Calculated properties

a (110)-oriented Sc4 Zr1 surface (space group I4/m, no. 87) (10.1 Å slab) was studied in HISS, where its DOS within ~0.2 eV of EF equals 0.907 states/eV per atom. a (11-20)-oriented C1 Ge3 Si2 surface (space group P3m1, no. 156) (5.5 Å slab) was studied in DFT-r2SCAN, where its DOS within ~0.2 eV of EF equals 0.256 states/eV per atom. Within HSEsol, a (110)-oriented C1 N3 Zr4 surface (space group P4/mmm, no. 123) (6.9 Å slab) (remark: doubtful) is found to have a DOS within ~0.2 eV of EF of 0.182 states/eV per atom. The (100) surface of Pd8As2P (space group C2/m) (20.2 Å film) was studied in optB88-vdW, where its DOS within ~0.2 eV of EF equals 0.410 states/eV per atom.